Relaxed structures from a DFT study of the reaction O-SbCl2* + Te(SiMe3)2 → O-SbCl(Te(SiMe3))* + SiMe3Cl (ligand swap with a co-reactant; following O-H* + SbCl3 → O-SbCl2* + HCl; the grafted Sb is bonded to one O of the surface) on α-cristobalite SiO2(101) with 4.9 single silanols per nm²

They can include metastable forms and reference structures, such as a clean host or a free molecule. Learned potentials proposed many of the starting structures, and made any amorphous part.

A slab (C6Cl2H33O64SbSi34Te), relaxed in r2SCAN+rVV10 with the first 40 atoms held:
141
Lattice="12.8567 0 0 -2.0524 12.6918 0 0 0 27.5" pbc="T T F"
H 7.08 2.814 6
H 3.353 5.987 6
H -0.375 9.16 6
H 8.755 12.333 6
H 1.73 0.184 6.474
H 10.859 3.357 6.474
H 7.132 6.53 6.474
H 3.405 9.703 6.474
O 5.86 1.102 7.332
O 2.133 4.275 7.332
O 11.262 7.448 7.332
O 7.535 10.621 7.332
Si 6.589 2.542 7.355
Si 2.862 5.715 7.355
Si -0.866 8.888 7.355
Si 8.264 12.061 7.355
Si 2.254 0.294 7.843
O 9.266 0.518 7.774
Si 11.383 3.467 7.843
O 5.539 3.691 7.774
Si 7.656 6.64 7.843
O 1.812 6.864 7.774
Si 3.929 9.813 7.843
O 10.942 10.037 7.774
O 0 2.816 7.898
O 9.129 5.989 7.898
O 5.402 9.162 7.898
O 1.675 12.335 7.898
Si 5.232 0.017 8.345
O 2.383 1.84 8.29
Si 1.505 3.19 8.345
O 11.512 5.013 8.29
Si 10.634 6.363 8.345
O 7.785 8.186 8.29
Si 6.907 9.536 8.345
O 4.058 11.358 8.29
O 7.806 2.577 8.414
O 4.078 5.75 8.414
O 0.351 8.923 8.414
O 9.48 12.096 8.414
Si 10.776 11.237 8.845
Si 9.105 1.718 8.851
O 10.409 2.673 8.865
Si 5.379 4.894 8.852
O 6.682 5.848 8.865
Si 1.649 8.066 8.854
O 2.955 9.018 8.864
O -0.776 12.192 8.867
O 5.272 0.662 9.826
O 1.526 3.797 9.841
O 10.652 7.014 9.821
O 6.938 10.162 9.828
O 8.922 1.135 10.349
O 10.539 10.646 10.325
O 5.19 4.331 10.353
O 1.445 7.508 10.357
O 9.297 5.294 11.244
O 1.82 11.633 11.194
Si 4.626 0.371 11.273
O 0.099 2.151 11.326
Si 0.901 3.558 11.305
Si 10.021 6.743 11.279
O 5.517 8.49 11.282
Si 6.31 9.901 11.285
O 5.283 11.103 11.621
O 3.6 1.559 11.655
O -0.104 4.768 11.657
O 8.968 7.906 11.657
Si 11.105 10.8 11.829
Si 9.434 1.322 11.872
Si 5.714 4.509 11.876
Si 1.965 7.686 11.881
O -0.275 10.166 11.922
O 3.435 7.044 12.044
O 10.897 0.672 12.086
O 7.191 3.888 12.052
O -1.628 12.358 12.246
O 9.564 2.878 12.274
O 5.81 6.061 12.311
O 2.103 9.243 12.305
Si 1.23 10.605 12.308
O 5.786 0.367 12.407
Si 12.444 1.037 12.379
O 2.082 3.559 12.411
Si 8.728 4.262 12.36
O 11.205 6.779 12.378
Si 4.965 7.432 12.386
O 7.489 9.926 12.388
O 8.385 0.554 12.842
Si 3.416 2.718 12.774
O 4.699 3.688 12.828
Si -0.344 5.919 12.773
Si 8.803 9.062 12.789
O 10.107 10.015 12.822
Si 5.078 12.225 12.764
O 0.938 6.899 12.852
O 1.271 11.354 13.725
O 8.854 4.924 13.836
O -0.139 1.675 13.863
O 5.198 8.028 13.88
H 9.738 5.175 14.13
H 4.828 8.89 14.104
O -0.716 5.242 14.206
O 4.846 11.437 14.167
O 3.241 2.053 14.255
O 8.639 8.454 14.277
H -0.297 4.407 14.433
H 2.332 1.892 14.534
H 6.917 2.315 14.513
H 7.808 8.004 14.465
H 7.884 11.486 14.509
H -0.071 1.039 14.585
H 9.926 2.306 15.04
H 5.152 11.833 15.017
H 10.745 0.223 15.147
H 6.839 3.922 15.234
H 9.499 11.329 15.212
C 8.538 11.847 15.305
Sb 2.007 12.073 15.359
C 6.777 2.853 15.454
H 5.769 2.64 15.817
C 9.81 2.658 16.066
H 10.017 3.732 16.073
Cl -0.215 12.522 16.213
Cl 2.264 9.949 16.363
H 6.677 9.381 16.487
H 10.559 2.172 16.692
Si 8.076 2.395 16.711
H 8.332 9.106 17.037
Si 7.839 11.509 17
C 7.431 9.701 17.209
Te 5.585 12.648 17.31
H 7.942 4.44 18.072
H 7.056 9.487 18.211
H 9.989 11.587 18.191
H 11.261 0.475 18.252
C 7.839 3.372 18.283
C 9.027 12.093 18.315
H 6.85 3.206 18.713
H 8.581 3.101 19.036
H 8.65 11.875 19.315

A slab (C6Cl2H33O64SbSi34Te), relaxed in r2SCAN+rVV10 with the first 40 atoms held:
141
Lattice="12.8567 0 0 -2.0524 12.6918 0 0 0 27.5" pbc="T T F"
H 7.08 2.814 6
H 3.353 5.987 6
H -0.375 9.16 6
H 8.755 12.333 6
H 1.73 0.184 6.474
H 10.859 3.357 6.474
H 7.132 6.53 6.474
H 3.405 9.703 6.474
O 5.86 1.102 7.332
O 2.133 4.275 7.332
O 11.262 7.448 7.332
O 7.535 10.621 7.332
Si 6.589 2.542 7.355
Si 2.862 5.715 7.355
Si -0.866 8.888 7.355
Si 8.264 12.061 7.355
Si 2.254 0.294 7.843
O 9.266 0.518 7.774
Si 11.383 3.467 7.843
O 5.539 3.691 7.774
Si 7.656 6.64 7.843
O 1.812 6.864 7.774
Si 3.929 9.813 7.843
O 10.942 10.037 7.774
O 0 2.816 7.898
O 9.129 5.989 7.898
O 5.402 9.162 7.898
O 1.675 12.335 7.898
Si 5.232 0.017 8.345
O 2.383 1.84 8.29
Si 1.505 3.19 8.345
O 11.512 5.013 8.29
Si 10.634 6.363 8.345
O 7.785 8.186 8.29
Si 6.907 9.536 8.345
O 4.058 11.358 8.29
O 7.806 2.577 8.414
O 4.078 5.75 8.414
O 0.351 8.923 8.414
O 9.48 12.096 8.414
Si 9.104 1.719 8.851
O 10.408 2.672 8.866
Si 5.381 4.894 8.85
O 6.681 5.85 8.864
Si 1.65 8.066 8.857
O 2.954 9.019 8.863
Si 10.775 11.237 8.851
O -0.775 12.189 8.866
O 5.247 0.651 9.832
O 1.533 3.8 9.84
O 10.666 7.004 9.822
O 6.943 10.19 9.817
O 8.888 1.144 10.344
O 10.532 10.66 10.339
O 5.21 4.324 10.353
O 1.462 7.506 10.363
O 9.26 5.286 11.219
O 5.505 8.487 11.189
O 1.772 11.643 11.224
Si 4.596 0.372 11.281
O 0.106 2.111 11.265
Si 0.889 3.529 11.293
Si 10.012 6.721 11.262
Si 6.279 9.909 11.252
O -0.134 4.731 11.641
O 8.964 7.896 11.615
O 5.245 11.092 11.613
O 3.58 1.57 11.663
Si 9.398 1.318 11.871
Si 5.697 4.538 11.882
Si 1.939 7.698 11.902
Si 11.056 10.812 11.863
O 10.868 0.685 12.046
O -0.326 10.178 11.986
O 7.168 3.932 12.142
O 3.424 7.102 12.12
O 9.527 2.875 12.281
O 5.798 6.1 12.275
Si 4.969 7.483 12.348
O 2.042 9.252 12.325
Si 1.184 10.623 12.349
O -1.673 12.365 12.293
O 5.765 0.382 12.404
Si 12.404 1.054 12.367
O 2.052 3.544 12.421
Si 8.726 4.272 12.373
O 11.179 6.749 12.381
O 7.439 9.914 12.378
Si 8.746 9.035 12.747
O 8.357 0.532 12.828
Si 3.4 2.719 12.787
O 4.647 3.75 12.827
Si -0.365 5.881 12.759
O 0.911 6.87 12.84
O 10.033 10.007 12.829
Si 5.041 12.219 12.755
O 12.553 1.735 13.838
O 8.972 4.975 13.824
O 5.196 8.218 13.791
O 1.257 11.365 13.765
H 9.885 4.95 14.146
H 6.115 8.247 14.096
O 3.228 1.982 14.224
O -0.736 5.187 14.187
O 8.365 8.325 14.164
O 4.766 11.515 14.199
H 8.724 7.446 14.327
H 4.863 10.556 14.266
H 0.426 1.43 14.388
H -0.376 4.311 14.369
H 3.075 5.322 14.49
H 6.136 4.499 14.909
H 3.455 2.448 15.057
H 3.274 6.982 15.059
H 6.445 6.216 15.171
C 3.122 5.948 15.383
Sb 2.063 12.04 15.391
C 6.159 5.285 15.664
H 1.022 3.7 15.841
H 2.15 5.907 15.879
Cl 2.579 9.869 16.228
H 6.943 5.034 16.381
Cl -0.076 12.213 16.44
H 0.599 2.093 16.456
Si 4.516 5.471 16.529
C 0.627 3.156 16.701
H -0.396 3.492 16.892
Te 4.133 3.135 17.464
H 4.907 7.696 17.463
C 4.663 6.724 17.903
Si 1.722 3.411 18.196
H 1.53 5.902 18.209
H 3.734 6.841 18.461
H 5.453 6.456 18.605
C 1.437 5.099 18.941
H 1.635 1.092 19.059
H 0.421 5.138 19.344
C 1.414 2.081 19.464
H 0.364 2.095 19.769
H 2.13 5.298 19.759
H 2.028 2.232 20.353

A slab (C6Cl2H33O64SbSi34Te), relaxed in r2SCAN+rVV10 with the first 40 atoms held:
141
Lattice="12.8567 0 0 -2.0524 12.6918 0 0 0 27.5" pbc="T T F"
H 7.08 2.814 6
H 3.353 5.987 6
H -0.375 9.16 6
H 8.755 12.333 6
H 1.73 0.184 6.474
H 10.859 3.357 6.474
H 7.132 6.53 6.474
H 3.405 9.703 6.474
O 5.86 1.102 7.332
O 2.133 4.275 7.332
O 11.262 7.448 7.332
O 7.535 10.621 7.332
Si 6.589 2.542 7.355
Si 2.862 5.715 7.355
Si -0.866 8.888 7.355
Si 8.264 12.061 7.355
Si 2.254 0.294 7.843
O 9.266 0.518 7.774
Si 11.383 3.467 7.843
O 5.539 3.691 7.774
Si 7.656 6.64 7.843
O 1.812 6.864 7.774
Si 3.929 9.813 7.843
O 10.942 10.037 7.774
O 0 2.816 7.898
O 9.129 5.989 7.898
O 5.402 9.162 7.898
O 1.675 12.335 7.898
Si 5.232 0.017 8.345
O 2.383 1.84 8.29
Si 1.505 3.19 8.345
O 11.512 5.013 8.29
Si 10.634 6.363 8.345
O 7.785 8.186 8.29
Si 6.907 9.536 8.345
O 4.058 11.358 8.29
O 7.806 2.577 8.414
O 4.078 5.75 8.414
O 0.351 8.923 8.414
O 9.48 12.096 8.414
Si 9.104 1.721 8.844
O 10.41 2.67 8.866
Si 5.379 4.895 8.854
O 6.682 5.848 8.864
Si 1.644 8.065 8.851
O 2.954 9.012 8.867
Si 10.777 11.239 8.851
O -0.772 12.189 8.865
O 5.265 0.631 9.84
O 1.569 3.805 9.836
O 10.669 7 9.825
O 6.948 10.142 9.841
O 8.875 1.146 10.334
O 1.391 7.497 10.342
O 10.552 10.684 10.348
O 5.201 4.34 10.362
O 0.161 2.065 11.201
O 9.267 5.268 11.205
O 1.85 11.571 11.234
Si 4.637 0.32 11.292
Si 0.93 3.488 11.28
Si 10.03 6.697 11.27
O 5.528 8.44 11.251
Si 6.327 9.848 11.299
O -0.116 4.664 11.637
O 3.598 1.493 11.679
O 8.995 7.871 11.653
O 5.308 11.05 11.663
Si 9.43 1.318 11.841
Si 5.694 4.517 11.895
Si 1.913 7.626 11.866
Si 11.088 10.823 11.869
O 10.9 0.673 11.963
O 3.392 6.991 11.97
O -0.294 10.18 11.97
O 7.173 3.911 12.109
Si 12.424 1.053 12.321
O 9.552 2.87 12.268
O 2.053 9.168 12.34
Si 1.227 10.561 12.347
O -1.642 12.371 12.334
O 5.807 0.337 12.416
O 2.079 3.474 12.42
Si 8.727 4.256 12.356
O 5.769 6.067 12.35
O 11.203 6.678 12.381
Si 4.898 7.428 12.353
O 7.483 9.845 12.427
O 8.418 0.525 12.819
Si 3.425 2.649 12.798
O 4.671 3.681 12.827
Si -0.352 5.803 12.764
O 0.918 6.801 12.838
Si 8.821 9.003 12.805
O 10.071 10.027 12.83
Si 5.106 12.214 12.762
O 12.496 1.829 13.755
O 8.923 4.958 13.813
O 4.998 8.142 13.81
O 1.312 11.289 13.775
O 3.268 1.91 14.235
H -0.486 4.129 14.225
H 9.828 5.001 14.151
O -0.682 5.075 14.184
H 4.206 8.504 14.227
O 4.83 11.572 14.237
H 8.47 7.393 14.307
O 8.686 8.33 14.266
H 0.253 1.512 14.424
H 3.146 5.204 14.419
H 5.361 10.818 14.515
H 6.196 4.642 14.966
H 3.544 2.364 15.059
H 6.236 6.388 15.245
H 2.954 6.786 15.174
C 3.017 5.713 15.376
Sb 2.198 11.851 15.395
C 6.096 5.417 15.727
H 0.981 3.297 15.839
H 2.049 5.419 15.787
Cl 2.889 9.611 15.984
H 1.06 1.589 16.327
H 6.895 5.275 16.457
Si 4.428 5.38 16.557
Cl 0.176 11.743 16.64
C 0.788 2.596 16.653
H -0.281 2.613 16.884
Te 4.255 3.003 17.455
H 4.606 7.602 17.559
C 4.399 6.605 17.963
H 1.359 5.479 18.096
Si 1.817 3.023 18.155
H 3.433 6.646 18.466
H 5.164 6.374 18.706
C 1.313 4.684 18.841
H 1.977 0.733 19.091
H 0.277 4.618 19.189
C 1.647 1.704 19.461
H 1.934 4.973 19.69
H 0.598 1.611 19.759
H 2.232 1.949 20.349

A slab (C6Cl2H33O64SbSi34Te), relaxed in r2SCAN+rVV10 with the first 40 atoms held:
141
Lattice="12.8567 0 0 -2.0524 12.6918 0 0 0 27.5" pbc="T T F"
H 7.08 2.814 6
H 3.353 5.987 6
H -0.375 9.16 6
H 8.755 12.333 6
H 1.73 0.184 6.474
H 10.859 3.357 6.474
H 7.132 6.53 6.474
H 3.405 9.703 6.474
O 5.86 1.102 7.332
O 2.133 4.275 7.332
O 11.262 7.448 7.332
O 7.535 10.621 7.332
Si 6.589 2.542 7.355
Si 2.862 5.715 7.355
Si -0.866 8.888 7.355
Si 8.264 12.061 7.355
Si 2.254 0.294 7.843
O 9.266 0.518 7.774
Si 11.383 3.467 7.843
O 5.539 3.691 7.774
Si 7.656 6.64 7.843
O 1.812 6.864 7.774
Si 3.929 9.813 7.843
O 10.942 10.037 7.774
O 0 2.816 7.898
O 9.129 5.989 7.898
O 5.402 9.162 7.898
O 1.675 12.335 7.898
Si 5.232 0.017 8.345
O 2.383 1.84 8.29
Si 1.505 3.19 8.345
O 11.512 5.013 8.29
Si 10.634 6.363 8.345
O 7.785 8.186 8.29
Si 6.907 9.536 8.345
O 4.058 11.358 8.29
O 7.806 2.577 8.414
O 4.078 5.75 8.414
O 0.351 8.923 8.414
O 9.48 12.096 8.414
Si 5.381 4.893 8.85
Si 10.774 11.237 8.849
Si 9.104 1.717 8.851
O 10.407 2.673 8.865
O 6.68 5.851 8.863
Si 1.651 8.067 8.855
O 2.954 9.019 8.862
O -0.775 12.189 8.866
O 5.264 0.662 9.825
O 1.522 3.791 9.844
O 10.664 7.003 9.825
O 6.927 10.184 9.822
O 8.901 1.132 10.343
O 10.524 10.659 10.333
O 5.22 4.318 10.352
O 1.466 7.509 10.361
O 9.243 5.302 11.225
O 5.48 8.509 11.222
O 1.767 11.668 11.194
Si 4.598 0.393 11.267
O 0.074 2.149 11.319
Si 0.883 3.55 11.304
Si 9.999 6.735 11.263
Si 6.269 9.923 11.266
O 3.583 1.601 11.622
O -0.118 4.774 11.64
O 8.959 7.918 11.609
O 5.244 11.112 11.633
Si 9.403 1.314 11.871
Si 5.7 4.544 11.881
Si 1.939 7.724 11.897
Si 11.059 10.819 11.851
O -0.323 10.181 11.956
O 10.869 0.68 12.076
O 3.41 7.103 12.135
O 7.169 3.939 12.163
O 9.535 2.878 12.255
O 5.795 6.11 12.257
O 2.056 9.283 12.298
Si 1.183 10.644 12.316
O -1.665 12.373 12.275
O 5.755 0.404 12.401
Si 12.407 1.055 12.402
O 2.057 3.567 12.421
Si 8.731 4.27 12.372
O 11.155 6.755 12.395
Si 4.955 7.484 12.367
O 7.437 9.927 12.385
Si 8.747 9.054 12.748
O 8.349 0.553 12.833
Si 3.402 2.731 12.765
O 4.647 3.765 12.828
Si -0.367 5.918 12.758
O 0.884 6.933 12.837
O 10.039 10.022 12.824
Si 5.028 12.243 12.773
O 1.246 11.399 13.722
O 9.008 4.94 13.835
O 5.175 8.178 13.828
O -0.255 1.699 13.882
H 9.935 4.935 14.119
O 3.257 1.956 14.183
O -0.715 5.22 14.193
H 6.073 8.125 14.184
O 8.388 8.349 14.172
O 4.746 11.556 14.222
H 4.87 10.603 14.299
H -0.276 4.388 14.399
H 8.814 7.508 14.367
H 0.284 1.197 14.509
H 6.3 2.372 14.551
H 2.496 5.126 14.623
H 5.561 5.372 14.848
H 3.42 2.434 15.028
H 7.942 2.65 15.141
H 3.607 6.38 15.189
H 1.871 6.623 15.312
H 7.223 5.681 15.351
C 2.664 5.874 15.401
Sb 1.803 12.116 15.422
C 6.915 2.438 15.452
C 6.222 5.428 15.712
H 6.912 1.461 15.941
Cl -0.469 12.403 16.121
H 5.87 6.23 16.364
Cl 2.103 9.955 16.389
Si 6.314 3.789 16.593
H 0.588 3.746 16.847
Si 2.607 5.171 17.124
Te 4.005 3.06 17.374
H 0.17 5.379 17.385
C 0.884 4.56 17.512
H 8.431 4.196 17.777
C 7.42 3.921 18.09
H 4.195 6.757 18.183
H 2.537 7.35 18.249
C 3.16 6.457 18.355
H 0.807 4.193 18.536
H 7.479 2.974 18.629
H 7.06 4.681 18.785
H 3.078 6.097 19.381

A slab (Cl2H15O64SbSi32), relaxed in r2SCAN+rVV10 with the first 40 atoms held:
114
Lattice="12.8567 0 0 -2.0524 12.6918 0 0 0 27.5" pbc="T T F"
H 7.08 2.814 6
H 3.353 5.987 6
H -0.375 9.16 6
H 8.755 12.333 6
H 1.73 0.184 6.474
H 10.859 3.357 6.474
H 7.132 6.53 6.474
H 3.405 9.703 6.474
O 5.86 1.102 7.332
O 2.133 4.275 7.332
O 11.262 7.448 7.332
O 7.535 10.621 7.332
Si 6.589 2.542 7.355
Si 2.862 5.715 7.355
Si -0.866 8.888 7.355
Si 8.264 12.061 7.355
Si 2.254 0.294 7.843
O 9.266 0.518 7.774
Si 11.383 3.467 7.843
O 5.539 3.691 7.774
Si 7.656 6.64 7.843
O 1.812 6.864 7.774
Si 3.929 9.813 7.843
O 10.942 10.037 7.774
O 0 2.816 7.898
O 9.129 5.989 7.898
O 5.402 9.162 7.898
O 1.675 12.335 7.898
Si 5.232 0.017 8.345
O 2.383 1.84 8.29
Si 1.505 3.19 8.345
O 11.512 5.013 8.29
Si 10.634 6.363 8.345
O 7.785 8.186 8.29
Si 6.907 9.536 8.345
O 4.058 11.358 8.29
O 7.806 2.577 8.414
O 4.078 5.75 8.414
O 0.351 8.923 8.414
O 9.48 12.096 8.414
Si 10.776 11.237 8.846
Si 9.105 1.719 8.852
O 10.409 2.672 8.865
Si 5.379 4.895 8.855
O 6.682 5.848 8.864
Si 1.646 8.066 8.851
O 2.955 9.014 8.866
O -0.776 12.192 8.865
O 5.273 0.658 9.827
O 1.529 3.797 9.841
O 10.664 7.009 9.82
O 6.952 10.149 9.836
O 1.413 7.501 10.345
O 10.543 10.647 10.326
O 8.914 1.144 10.35
O 5.193 4.353 10.367
O 9.292 5.284 11.229
O 1.806 11.634 11.191
Si 4.619 0.368 11.271
O 0.092 2.156 11.325
Si 0.898 3.559 11.302
Si 10.022 6.731 11.269
O 5.539 8.467 11.276
Si 6.33 9.881 11.296
O 3.598 1.562 11.645
O -0.104 4.772 11.648
O 8.97 7.897 11.633
O 5.297 11.078 11.63
Si 11.09 10.811 11.838
Si 9.416 1.321 11.88
Si 5.696 4.525 11.899
Si 1.935 7.683 11.866
O -0.29 10.177 11.948
O 3.402 7.021 12.003
O 10.883 0.675 12.084
O 7.181 3.931 12.088
O -1.64 12.372 12.245
O 9.541 2.877 12.291
O 2.085 9.237 12.282
Si 1.224 10.607 12.311
O 5.779 0.358 12.405
Si 12.427 1.046 12.377
O 2.074 3.555 12.414
Si 8.729 4.272 12.368
O 5.76 6.072 12.369
O 11.194 6.768 12.381
Si 4.915 7.448 12.365
O 7.487 9.89 12.42
O 8.369 0.539 12.834
Si 3.406 2.708 12.775
O 4.687 3.683 12.838
Si -0.354 5.913 12.772
Si 8.814 9.028 12.793
O 10.076 10.038 12.821
Si 5.067 12.21 12.757
O 0.925 6.898 12.855
O 1.301 11.346 13.731
O 8.901 4.974 13.827
O 5.017 8.25 13.783
O -0.17 1.695 13.858
O 3.237 2.032 14.248
H 9.8 5.018 14.181
O -0.723 5.223 14.199
O 4.785 11.506 14.201
H 8.46 7.414 14.291
O 8.681 8.349 14.25
H 5.015 10.571 14.286
H 2.338 1.813 14.521
H -0.25 4.426 14.452
H 12.622 1.095 14.608
H 4.571 7.894 14.555
Sb 2.12 12.067 15.328
Cl 2.486 9.923 16.285
Cl -0.045 12.461 16.29

A slab (C3ClH24O64SbSi33Te), relaxed in r2SCAN+rVV10 with the first 40 atoms held:
127
Lattice="12.8567 0 0 -2.0524 12.6918 0 0 0 27.5" pbc="T T F"
H 7.08 2.814 6
H 3.353 5.987 6
H -0.375 9.16 6
H 8.755 12.333 6
H 1.73 0.184 6.474
H 10.859 3.357 6.474
H 7.132 6.53 6.474
H 3.405 9.703 6.474
O 5.86 1.102 7.332
O 2.133 4.275 7.332
O 11.262 7.448 7.332
O 7.535 10.621 7.332
Si 6.589 2.542 7.355
Si 2.862 5.715 7.355
Si -0.866 8.888 7.355
Si 8.264 12.061 7.355
Si 2.254 0.294 7.843
O 9.266 0.518 7.774
Si 11.383 3.467 7.843
O 5.539 3.691 7.774
Si 7.656 6.64 7.843
O 1.812 6.864 7.774
Si 3.929 9.813 7.843
O 10.942 10.037 7.774
O 0 2.816 7.898
O 9.129 5.989 7.898
O 5.402 9.162 7.898
O 1.675 12.335 7.898
Si 5.232 0.017 8.345
O 2.383 1.84 8.29
Si 1.505 3.19 8.345
O 11.512 5.013 8.29
Si 10.634 6.363 8.345
O 7.785 8.186 8.29
Si 6.907 9.536 8.345
O 4.058 11.358 8.29
O 7.806 2.577 8.414
O 4.078 5.75 8.414
O 0.351 8.923 8.414
O 9.48 12.096 8.414
Si 10.776 11.238 8.847
Si 9.105 1.719 8.853
O 10.409 2.673 8.865
Si 5.38 4.894 8.852
O 6.682 5.848 8.864
Si 1.649 8.065 8.856
O 2.953 9.019 8.863
O -0.776 12.191 8.867
O 5.248 0.639 9.837
O 1.513 3.804 9.837
O 10.683 7.011 9.818
O 6.943 10.175 9.824
O 10.532 10.657 10.331
O 8.909 1.155 10.354
O 5.201 4.336 10.358
O 1.456 7.501 10.359
O 9.28 5.286 11.203
Si 10.014 6.729 11.249
O 5.478 8.495 11.208
Si 4.598 0.393 11.294
O 0.086 2.154 11.323
Si 0.876 3.568 11.297
Si 6.272 9.906 11.261
O 1.735 11.686 11.269
O -0.139 4.777 11.64
O 8.951 7.899 11.575
O 5.257 11.109 11.608
O 3.61 1.622 11.651
Si 9.402 1.331 11.887
Si 5.701 4.547 11.885
Si 1.937 7.71 11.895
Si 11.048 10.813 11.853
O -0.336 10.179 11.997
O 10.869 0.693 12.093
O 7.178 3.942 12.109
O 3.41 7.089 12.114
O 9.535 2.89 12.3
O 5.801 6.109 12.284
O 2.05 9.269 12.291
O -1.686 12.365 12.29
O 5.764 0.375 12.418
Si 12.411 1.063 12.399
O 2.057 3.602 12.4
Si 8.729 4.285 12.36
O 11.162 6.779 12.387
Si 4.95 7.479 12.362
O 7.428 9.891 12.395
Si 1.176 10.629 12.373
Si 8.743 9.013 12.733
O 8.351 0.553 12.835
Si 3.396 2.771 12.774
O 4.672 3.754 12.843
Si -0.375 5.922 12.763
O 0.898 6.912 12.847
O 10.015 10.011 12.812
Si 5.049 12.221 12.768
O 8.947 5.022 13.803
O 5.142 8.206 13.81
O 1.236 11.291 13.825
O -0.19 1.732 13.864
O 8.444 8.256 14.146
H 9.848 4.98 14.155
O -0.748 5.229 14.191
H 8.668 7.317 14.182
H 6.028 8.165 14.191
H 4.846 10.539 14.246
O 4.833 11.503 14.209
O 3.196 2.11 14.25
H -0.298 4.41 14.422
H -0.93 9.48 14.416
H 2.278 1.944 14.501
H 0.016 1.132 14.602
H 9.334 11.223 15.185
C -0.94 9.137 15.448
Sb 1.978 12.141 15.422
H 11.3 8.232 15.491
H 0.077 8.872 15.737
H 8.793 9.901 16.219
C 9.408 10.804 16.191
Cl 2.491 10.066 16.48
Si 11.174 10.374 16.62
Te -0.517 12.657 16.589
H 8.991 11.526 16.895
C -1.547 9.752 18.372
H 10.782 8.798 18.463
H -0.503 9.588 18.645
H 10.875 10.451 19.087

A slab (C3ClH24O64SbSi33Te), relaxed in r2SCAN+rVV10 with the first 40 atoms held:
127
Lattice="12.8567 0 0 -2.0524 12.6918 0 0 0 27.5" pbc="T T F"
H 7.08 2.814 6
H 3.353 5.987 6
H -0.375 9.16 6
H 8.755 12.333 6
H 1.73 0.184 6.474
H 10.859 3.357 6.474
H 7.132 6.53 6.474
H 3.405 9.703 6.474
O 5.86 1.102 7.332
O 2.133 4.275 7.332
O 11.262 7.448 7.332
O 7.535 10.621 7.332
Si 6.589 2.542 7.355
Si 2.862 5.715 7.355
Si -0.866 8.888 7.355
Si 8.264 12.061 7.355
Si 2.254 0.294 7.843
O 9.266 0.518 7.774
Si 11.383 3.467 7.843
O 5.539 3.691 7.774
Si 7.656 6.64 7.843
O 1.812 6.864 7.774
Si 3.929 9.813 7.843
O 10.942 10.037 7.774
O 0 2.816 7.898
O 9.129 5.989 7.898
O 5.402 9.162 7.898
O 1.675 12.335 7.898
Si 5.232 0.017 8.345
O 2.383 1.84 8.29
Si 1.505 3.19 8.345
O 11.512 5.013 8.29
Si 10.634 6.363 8.345
O 7.785 8.186 8.29
Si 6.907 9.536 8.345
O 4.058 11.358 8.29
O 7.806 2.577 8.414
O 4.078 5.75 8.414
O 0.351 8.923 8.414
O 9.48 12.096 8.414
Si 10.774 11.237 8.848
Si 9.105 1.719 8.853
O 10.41 2.672 8.866
Si 5.38 4.895 8.851
O 6.682 5.849 8.864
Si 1.65 8.066 8.857
O 2.954 9.019 8.863
O -0.776 12.19 8.867
O 5.242 0.649 9.834
O 1.52 3.793 9.841
O 10.676 7.009 9.819
O 6.948 10.18 9.82
O 10.522 10.654 10.33
O 8.906 1.152 10.354
O 5.203 4.334 10.354
O 1.463 7.507 10.363
O 9.292 5.272 11.209
O 5.49 8.49 11.196
O 1.751 11.673 11.247
Si 4.593 0.394 11.291
O 0.092 2.143 11.333
Si 0.885 3.556 11.3
Si 10.017 6.721 11.255
Si 6.279 9.903 11.255
O -0.134 4.765 11.628
O 8.951 7.882 11.597
O 5.256 11.099 11.604
O 3.598 1.61 11.671
Si 9.401 1.318 11.887
Si 5.706 4.545 11.88
Si 1.947 7.711 11.899
Si 11.05 10.797 11.851
O -0.331 10.169 11.962
O 10.869 0.68 12.087
O 7.181 3.936 12.104
O 3.422 7.099 12.122
O 9.532 2.874 12.308
O 5.811 6.107 12.278
O 2.044 9.267 12.313
O -1.683 12.35 12.289
O 5.767 0.379 12.408
Si 12.412 1.045 12.394
O 2.056 3.592 12.412
Si 8.731 4.274 12.363
O 11.175 6.77 12.384
Si 4.967 7.481 12.358
O 7.436 9.895 12.386
Si 1.171 10.631 12.356
Si 8.744 9.013 12.741
O 8.355 0.531 12.837
Si 3.401 2.768 12.792
O 4.673 3.758 12.833
Si -0.365 5.907 12.752
O 0.912 6.893 12.845
O 10.025 9.997 12.816
Si 5.041 12.213 12.758
O 8.948 5.006 13.808
O 5.178 8.214 13.8
O 1.202 11.339 13.787
O -0.192 1.705 13.869
H 9.851 4.966 14.156
O -0.733 5.211 14.182
H 8.667 7.349 14.228
H 6.068 8.165 14.175
O 8.419 8.28 14.16
H 4.871 10.516 14.214
O 4.783 11.479 14.19
O 3.255 2.151 14.283
H -0.282 4.391 14.406
H -0.277 8.601 14.357
H -0.087 1.093 14.606
H 2.385 1.855 14.573
H -0.965 10.049 15.103
C -0.79 8.981 15.241
H 11.09 8.49 15.304
Sb 2.042 12.046 15.411
H 1.062 6.428 16.133
Cl -0.19 12.635 16.224
Te 2.501 9.658 16.701
Si 0.167 8.639 16.797
C 0.511 6.814 16.992
H -0.436 6.27 17.054
H 1.085 6.603 17.896
H -0.833 10.402 18.215
C -0.719 9.32 18.289
H 11.139 8.876 18.354
H -0.184 9.094 19.212
